DFT results

Compound  Space group  Method  Remark  Formation energy [eV per atom]
CaSrO₂  I4₁/amd, tetragonal  LDA  doubtful: it includes the strain energy of another functional's geometry  -3.22
GaPdHfLi  F4̄3m, cubic  WC  -  -0.62
Sr2MgAs2  Cmc21  WC  -  -1.18
ZnCdMgO₃  P3m1, trigonal  PBEsol  -  -1.70
BeCu2GeSe4  I-4  r²SCAN  -  -0.46
InAlBAs3  Cm  PET-MAD-S 1.6 (machine-learned potential)  -  -0.20
BeK₂Rb₂As₂  R3̄m, rhombohedral  r²SCAN  -  -0.55
LaSr₂NaTe₄  P2/m, monoclinic  r²SCAN  -  -1.83
HgMgS₂  C2/m, monoclinic  MACE-MPA-0 (machine-learned potential)  -  -0.73
Hg5S3Te2  I-4m2  MACE-MPA-0 (machine-learned potential)  -  -0.14
CsRb2LiF4  Imm2  HSE06  -  -2.71
PtPdGe₂S₄Se₂  Cm, monoclinic  r2SCAN+rVV10  -  -0.45
Ag₂Au₂CaBa  P3̄m1, trigonal  mBEEF  -  -0.64
Sn₂Mn₄Mg₄SiGe  Imm2, orthorhombic  PBEsol  -  -0.10
WAs₂ (tungsten diarsenide)  P6₃/mmc, hexagonal  MACE-MPA-0 (machine-learned potential)  doubtful: it relaxed to a cell whose proportions differ from the given one's by over 8%  -0.05
BiSe₂S₃F  P1, triclinic  r2SCAN+D3(BJ)  -  -0.48